[r2SCAN] Ni-Cu-Al compound NiCu₃Al₆ [P3m1, no. 156]: Ni 3d PDOS at E_F (states/eV/Ni atom) = 0.31, Cu 3d PDOS at E_F (states/eV/Cu atom) = 0.069, Al 3p PDOS at E_F (states/eV/Al atom) = 0.25
[r2SCAN] Zn-In-Sn compound ZnIn₆Sn [C2/m, no. 12]: Zn 3d PDOS at E_F (states/eV/Zn atom) = 0.008, In 5s PDOS at E_F (states/eV/In atom) = 0.12, In 5p PDOS at E_F (states/eV/In atom) = 0.31, Sn 5s PDOS at E_F (states/eV/Sn atom) = 0.083, Sn 5p PDOS at E_F (states/eV/Sn atom) = 0.56
[r2SCAN] Ni-Pt compound Ni₂Pt [C2/m, no. 12]: Ni 3d PDOS at E_F (states/eV/Ni atom) = 1.14, Pt 5d PDOS at E_F (states/eV/Pt atom) = 0.52
[r2SCAN] Ti6CrSn2 [P-62m]: Ti 3d PDOS at E_F (states/eV/Ti atom) = 0.52, Cr 3d PDOS at E_F (states/eV/Cr atom) = 0.17, Sn 5s PDOS at E_F (states/eV/Sn atom) = 0.006, Sn 5p PDOS at E_F (states/eV/Sn atom) = 0.10
[r2SCAN] Sr2CaPt2 [P4/mbm]: Sr 4d PDOS at E_F (states/eV/Sr atom) = 0.19, Ca 3d PDOS at E_F (states/eV/Ca atom) = 0.15, Pt 5d PDOS at E_F (states/eV/Pt atom) = 0.064
[r2SCAN] Pd-Cu-Al compound PdCu₅Al₂ [Pbam, no. 55]: Pd 4d PDOS at E_F (states/eV/Pd atom) = 0.26, Cu 3d PDOS at E_F (states/eV/Cu atom) = 0.11, Al 3p PDOS at E_F (states/eV/Al atom) = 0.55
[r2SCAN] Mg-Ag-Sn compound Mg₂Ag₅Sn₂ [Amm2, no. 38]: Ag 4d PDOS at E_F (states/eV/Ag atom) = 0.040, Sn 5s PDOS at E_F (states/eV/Sn atom) = 0.11, Sn 5p PDOS at E_F (states/eV/Sn atom) = 0.40
[r2SCAN] Ca-Ga compound Ca₂Ga₃ [Fdd2, no. 43]: Ca 3d PDOS at E_F (states/eV/Ca atom) = 0.32, Ga 4s PDOS at E_F (states/eV/Ga atom) = 0.031, Ga 4p PDOS at E_F (states/eV/Ga atom) = 0.33
[r2SCAN] radium technetium phosphide (RaTc₂P₂) [I4/mmm, no. 139]: Ra 6d PDOS at E_F (states/eV/Ra atom) = 0.12, Tc 4d PDOS at E_F (states/eV/Tc atom) = 1.23, P 3p PDOS at E_F (states/eV/P atom) = 0.16
[r2SCAN] yttrium titanium ruthenium silicide (YTiRuSi₂) [I-4m2, no. 119]: Y 4d PDOS at E_F (states/eV/Y atom) = 0.28, Ti 3d PDOS at E_F (states/eV/Ti atom) = 0.50, Ru 4d PDOS at E_F (states/eV/Ru atom) = 0.46, Si 3p PDOS at E_F (states/eV/Si atom) = 0.12
[r2SCAN] La2Ga [Pnma]: La 5d PDOS at E_F (states/eV/La atom) = 0.65, La 4f PDOS at E_F (states/eV/La atom) = 0.087, Ga 4s PDOS at E_F (states/eV/Ga atom) = 0.027, Ga 4p PDOS at E_F (states/eV/Ga atom) = 0.25
[r2SCAN] HfZr2Zn [P4/mmm]: Hf 5d PDOS at E_F (states/eV/Hf atom) = 0.68, Zr 4d PDOS at E_F (states/eV/Zr atom) = 1.27, Zn 3d PDOS at E_F (states/eV/Zn atom) = 0.014